DFT (r2SCAN) predicts that GdLiPb [P6₃mc, #186] has a bulk modulus of 51 GPa.

DFT (r2SCAN) gives Mn3PtZn [P212121] a largest atomic moment of 4.00 μB, a magnetisation of 0.00 T, a size of the spin polarisation at Fermi level of 0.0 % and a lead of parallel spins over the best other order of -120 meV per magnetic atom.

r2SCAN+rVV10 predicts that AsCrCs [P4/nmm, #129] has a volume of 28.2 Å³ per atom.

DFT (r2SCAN) gives AcCaO₆V₂ [Imm2, #44] a magnetic moment of 0.00 μB per atom.

DFT (r2SCAN) predicts that KLiO₆P₂ [P2₁, #4] has a computed band gap of 6.18 eV.

DFT (r2SCAN) gives F₆FeTl [Fm-3m, #225] a computed least direct gap of 2.36 eV.

DFT (r2SCAN) gives magnesium telluride [Fm-3m, #225] a magnetic moment of 0.00 μB per atom.

DFT (r2SCAN) predicts that Cu₅LuS₄ [Pmc2₁, #26] has a formation energy of -0.70 eV per atom.

DFT-PBE predicts that AsKMg [P4/nmm, #129] has a formation energy of -0.69 eV per atom.

DFT (r2SCAN) predicts that CaCl₂FRb [P4/mmm, #123] has a computed band gap of 6.16 eV.

DFT (r2SCAN) gives AsEu₅Nb₄O₂₀ [C2/c, #15] (remark: the magnetic order is undecided) a magnetic moment of 1.00 μB per atom.

r2SCAN+rVV10 predicts that AgB₂LiO₄ [P1, #1] has a volume of 10.1 Å³ per atom.

DFT (r2SCAN) gives Li₂MgPtSi [R3m, #160] a magnetic moment of 0.00 μB per atom.

DFT (r2SCAN) predicts that LaRuSi₂ [Cmcm, #63] has a volume of 19.4 Å³ per atom.

r2SCAN+rVV10 gives Cs4Au2(CN)Cl [Cm] a volume of 32.1 Å³ per atom.

DFT (r2SCAN) predicts that F₁₁LiSrZr₂ [C2/m, #12] has a volume of 15.0 Å³ per atom.

Experiment gives CaMoO4 (I41/a) a density of 4.256 g/cm³ (powellite, tetragonal, X-ray). DFT (r2SCAN) gives scheelite-type calcium molybdenum oxide a density of 4.27 g/cm³, an energy above competing phases of -186 meV/atom and a cohesive energy of 5.93 eV/atom.

DFT (r2SCAN) predicts that Br₂IInSn [Cm, #8] has a formation energy of -0.67 eV per atom.

hybrid DFT (HSE06) predicts that Cl₂HgO₂Pb₂ [C2/m, #12] has a volume of 23.0 Å³ per atom.

DFT-PBEsol gives ThRu2 [P63/mmc] a density of 13.30 g/cm³ and a states at Fermi level of 1.35 per eV per atom.

a learned potential, quasi-harmonic to first order, on a structure that the potential relaxed and DFT didn't gives OV₈ [P4₂/mnm, #136] a mean linear thermal expansion at 300 K by a learned potential of 7.2 10⁻⁶/K, a mean linear thermal expansion from 300 to 1000 K by a learned potential of 8.0 10⁻⁶/K, a mean Grüneisen parameter at 300 K by a learned potential of 1.40, a thermal pressure coefficient at 300 K by a learned potential of 3.96 MPa/K, a thermal expansion along a at 300 K by a learned potential of 8.4 10⁻⁶/K and a thermal expansion along b at 300 K by a learned potential of 8.4 10⁻⁶/K.

In experiments on RbF (NaCl structure, Fm-3m), the cohesive energy is 3.8 eV per atom. In experiments on RbF (halite type, Fm-3m), the density is 3.86 g/cm³. r2SCAN+rVV10 predicts that rubidium fluoride [Amm2, #38] has a density of 4.40 g/cm³ and a cohesive energy of 3.73 eV/atom.

DFT (r2SCAN) predicts that GaIrNb₂Zn₂ [C2/m, #12] has a volume of 15.1 Å³ per atom.

hybrid DFT (HSE06) gives S₂Sr₃Te [C2/m, #12] a computed band gap of 2.83 eV.

r2SCAN+U gives CsF₇HfMn [Amm2, #38] a formation energy of -3.56 eV per atom.

r2SCAN+rVV10 predicts that ordered K₀.₅Na₁.₅O [R-3m, #166] has a computed band gap of 1.73 eV.

r2SCAN+U gives Bi₂CoFeO₆ [P4mm, #99] a magnetic moment of 0.10 μB per atom.

hybrid DFT (HSE06) gives F₆FeRb₂ [I4/mmm, #139] a computed least direct gap of 4.01 eV and a density of 3.56 g/cm³.

DFT (r2SCAN) predicts that NaCo3CrS5 [Cm] has a density of 3.83 g/cm³, an energy above competing phases of 22 meV/atom and a cohesive energy of 4.14 eV/atom.

DFT-PBE gives Al₂CuLiS₄ [Pc, #7] a magnetic moment of 0.00 μB per atom.

r2SCAN+U gives LiV4O8 [Pm] a largest atomic moment of 1.41 μB, a magnetisation of 0.43 T and a lead of parallel spins over the best other order of 4 meV per magnetic atom.

hybrid DFT (HSE06) predicts that Cs3Li3As2 [R-3m] has a computed least direct gap of 2.08 eV.